Task: estimate the DD-RSH-CAM with spin-orbit coupling result for monoclinic KLaGeSe4 (space group No. 4).
Answer: calculated bandgap 3.04 eV